First-principles data

crystal & symmetry & system & method & remark & result \\
\hline
amorphous In-Zn oxide (In:Zn = 5:1) & - & O atom (bonded to 2 In and 1 Zn; 2.96 Å from the defect) at interstitial H (charge -1; as H on metal; nearest metals In at 1.8 Å, Zn at 1.9 Å, In at 2.8 Å, Zn at 2.9 Å and In at 2.9 Å) & DFT (r2SCAN) & such values missed their lab check; a learned potential made the glass; usually not the lowest form at this charge & ¹⁷O quadrupole coupling constant (C_Q) 4.87 MHz; electric field gradient asymmetry parameter 0.38 \\
hydroxylated wurtzite ZnO(0001) bearing 5.6 bridging OH groups per nm² & - & reaction O-H* + O-ZnMe* → (O)2Zn* + CH4 (later ligand exchange; following O-H* + ZnMe2 → O-ZnMe* + CH4; the grafted Zn is bonded to one O and one OH of the surface), lateral cell size 1.08 nm² & transition-state theory on r2SCAN+rVV10 & this method missed its lab check on barriers; may be largely strain; the polar slab has an unscreened field & lg(k/s⁻¹) for passage through the transition state at 100 °C -7.1; lg(k/s⁻¹) for passage through the transition state at 200 °C -3.1; lg(k/s⁻¹) for passage through the transition state at 300 °C -0.5; lg(k/s⁻¹) for passage through the transition state at 400 °C 1.3 \\
TaN & P-6m2 & Be on Ta's site, rich limits set by the pure elements or spontaneous vacancies, ignoring other compounds & PBEsol on r2SCAN geometries & not checked against measurements & defect formation energy of dissolved Be, Ta-rich chemical potentials, bulk Be reference 3.47 eV; defect formation energy of dissolved Be, N-rich chemical potentials, bulk Be reference 0.80 eV \\
Bi diffusion along the coincidence interface of Cu(111) with Ti-terminated TiN(111) & - & matched at 4:3 surface cells, rotated by 30°, TiN strained by -2.4% and -2.4% & DFT (PBEsol) & the same calculation in r2SCAN missed its lab check; an idealized interface & segregation energy relative to the most stable site in bulk Cu (negative = favourable) -0.43 eV \\
zinc-blende indium monophosphide & - & nickel replacing indium, energetically preferred configuration in each charge state & DFT (r2SCAN) & - & relaxation volume in charge state 0 -20.5 Å³; rate of change of formation energy with (001) in-plane biaxial tensile strain at charge 0 79 meV/%; strain coefficient of the formation energy for uniaxial stress along [110], tension positive, charge state q = 0 39 meV/% \\
4H-SiC & P63mc & interstitial Ta, 4H polytype, charge +3, no free-carrier scattering, 1e20 defects/cm³, averaged over directions & PBEsol (partly with r2SCAN force constants) + T-matrix and Boltzmann transport & the same calculation in r2SCAN missed its lab check on dopants that give free carriers; the defect's scattering is probably a little low; from a small supercell, whose images affect the defect strongly & phonon heat conductivity at a temperature of 200 K 129 W/mK; phonon heat conductivity at a temperature of 400 K 75.9 W/mK; phonon heat conductivity at a temperature of 600 K 58.0 W/mK \\
wurtzite gallium mononitride & - & gold replacing gallium, charge -1, spin 1/2, about C3v symmetry, nucleus: Ga with 4 N at 1.95 to 1.96 Å, 5.19 Å from the atom with the most spin & DD-PBE0 on HSE06 geometries & the isotropic part lacks core polarization & gallium-69 contact hyperfine constant -5.30 MHz; ⁶⁹Ga anisotropic hyperfine parameter b (A∥ = a + 2b) 0.27 MHz \\
third intermediate in the aqueous cleavage of the Si-O bond of SiF3-OSn(OH)3 (a cluster model of a silicate of Sn) by HF2⁻ & - & 3 further explicit waters, etchant at 1 mol/L, associative path; at this point: adduct & B3LYP-D4/C-PCM & - & length of the Si–O bond to the leaving group 1.828 angstrom \\